DFT results

HgGaAlSiAs4 in I-4, wavelength: 940, thickness: 600, diameter: 5, bias: 1.2, gap: HSE06, bands: hse06 by HSE06, with r²SCAN's spin-orbit correction -> calculated photodiode band gap 0.97 eV
NbTaTi2O8 in P1 by r²SCAN+U (remark: the magnetic order is undecided) -> total magnetic moment per atom 0.17 μB per atom